First-principles data

Q: What does a mean-field microkinetic model on r2SCAN+rVV10//rev-vdW-DF2 (worse than guessing on published processes) give for AB-type thermal ALD of Ru on Ru(0001) (A = CpRu(CO)2Me, B = O₂) (doses: 10 Pa for 2 s then 100 Pa for 10 s, with 5 s purges) (remark: this model missed its lab check; the model has no sink for the precursor's carbon, so any that stays limits growth)?
A: The lowest deposition temperature within the ALD window, scanned from 50 to 400 °C is 250 °C.